First-principles data

crystal & symmetry & system & functional & remark & substitution energy [eV] \\
\hline
RbCl$_{2}$F & Cm & Br at the F position, 1 in 9 & SevenNet-0 (machine-learned potential) & - & 1.52 \\
Cr3Si & Pm-3n & Ta substituting for Cr, 1 in 24 & PBEsol & - & 0.65 \\
Au$_{8}$Ga$_{3}$Sn$_{2}$ & C2/m & Si at the Ga position (8-fold site), 1 in 6 & HSE06 & - & 0.82 \\
Ga$_{6}$Al$_{2}$Se$_{5}$S$_{3}$ & P3m1 & P at the S position (site 2 of 3), 1 in 9 & MACE-MPA-0+D3(BJ) (machine-learned potential) & - & 1.53 \\
Y$_{2}$CSe & P6$_{3}$/mmc & As at the C position, 1 in 8 & r²SCAN & - & -1.67 \\
Ni$_{2}$In$_{3}$ & P$\bar{3}$m1 & Ru at the In position (11-fold site), 1 in 18 & r²SCAN+rVV10 & - & 1.74 \\
Y6Co2Zn & Immm & Hf substituting for Y (13-fold site), 1 in 24 & PET-OMAD-S (machine-learned potential) & - & 0.30 \\
Ag$_{3}$PSe$_{4}$ & Pmn2$_{1}$ & Sn at the P position, 1 in 4 & r²SCAN+D3(BJ) & - & -0.30 \\
In$_{2}$AlBSb$_{4}$ & Pmm2 & Be at the B position, 1 in 4 & LDA & doubtful: it includes the strain energy of another functional's geometry & -1.54 \\
MnCo$_{2}$CSn & P4/mmm & Ni at the Co position, 1 in 12 & r²SCAN & doubtful & -0.10 \\
Ta2PdS6 & C2/m & Cl substituting for S (site 2 of 3), 1 in 18 & PET-OMAD-S (machine-learned potential) & doubtful: it includes the strain energy of another functional's geometry & -0.20 \\
ε-FeSi-type nickel monosilicide & - & Cd at the Si position, 1 in 16 & PBEsol & - & 0.62 \\
PdNiGe & P4/nmm & Cr at the Ge position, 1 in 8 & SCAN & doubtful: it includes the strain energy of another functional's geometry & 2.24 \\
MnN & I4/mmm & S substituting for N, 1 in 16 & PBEsol & - & 1.58 \\
dicalcium cuprate & Immm & Li at the Cu position, 1 in 5 & r²SCAN & - & -1.65 \\
Sr$_{2}$Pd$_{4}$Zn$_{5}$ & Fmmm & In at the Zn position (site 3 of 3), 1 in 15 & HSE06 & - & 0.08 \\
Ti$_{6}$Al$_{2}$N & Fm$\bar{3}$m & Hf at the Ti position, 1 in 24 & r²SCAN & doubtful: the cells may differ in a second way, such as a distortion that only some of them made, so their differences needn't come from the stated change & 0.21 \\
Y$_{2}$Cu$_{7}$Al & P$\bar{4}$m2 & Fe at the Cu position (site 2 of 5), 1 in 28 & r²SCAN & - & 0.69 \\
MgLaNi$_{2}$P$_{2}$ & P$\bar{3}$m1 & Al at the Mg position, 1 in 4 & r²SCAN & - & 0.03 \\
InAl4P2As3 & I-4m2 & Zn substituting for In, 1 in 5 & SevenNet-0 (machine-learned potential) & - & -0.22 \\
phenacite-type zinc orthogermanate & - & Ga at the Ge position, 1 in 6 & HSE06 & doubtful: it includes the strain energy of another functional's geometry & 2.67 \\
CdGaSbSe & R3m & S substituting for Sb, 1 in 13 & PBEsol & doubtful & -0.29 \\
CoNi$_{6}$Cu & P4/mmm & Ag at the Ni position (next to 4 Co and 8 Ni), 1 in 24 & r²SCAN & - & 1.48 \\
AuCoS$_{2}$ & P2/c & Pb at the Au position, 1 in 8 & r²SCAN+SOC & doubtful: it includes the strain energy of another functional's geometry & 0.33 \\